| crystal | symmetry | theory | result |
|---|---|---|---|
| Sc4B3C4 | Cmmm | r²SCAN | ΔEf -0.68 eV atom⁻¹ |
| DyAs | Fm-3m | PBE | crystallographic density Dx 8.01 g/cc; energy relative to competing phases -370 meV per atom; DOS(EF) 0.11 per eV per atom |